## H$_{2}$MnFeO$_{4}$ (Pmc2$_{1}$, #26), pressurized to 2 GPa
DFT-r2SCAN results
magnetic moment: 0.1 μB/atom

## HfSi$_{3}$N$_{4}$ (P4/mmm, #123)
DFT-PBEsol results
remark: doubtful
E$_{form}$: -0.2 eV/atom